## TiV3 [Cmcm], (001) surface, 8.4 Å film
r²SCAN results
average nearest-neighbour interatomic distance: 2.409 Å
slab thickness d between the centres of the outermost atoms: 6.407 Å
closest atom–atom distance: 2.324 Å

## tetragonal La2Cu2O5 [P42/m], point defect Zr_{La}, site fraction 1/8
r²SCAN results
electronic density of states near the Fermi level (within about 0.4 eV): 0.356 states/eV per atom